Calculated properties

c-In2O3, indium–oxygen divacancy (V_{In}–V_{O}), charge 0, spin 1/2, on the In site with 6 O at a mean 2.19 Å, about C1 symmetry, nucleus: In with 6 O at 2.11 to 2.22 Å, 4.66 Å from the atom with the most spin | DD-PBE0 on HSE06 geometries (remark: this charge is never the stable one) | quadrupole coupling eQVzz/h of ¹¹⁵In: 186 MHz | net spin on the atom (in its Voronoi cell): 0.000 electrons
gas-phase dissociative ionization e⁻ + BEt2 → BEt⁺ (rearranged) + C2H5 + 2 e⁻ | B2GP-PLYP-D3(BJ)//ωB97X-D3(BJ) (remark: not checked against measurements) | thermochemical threshold energy at 0 K: 11.51 eV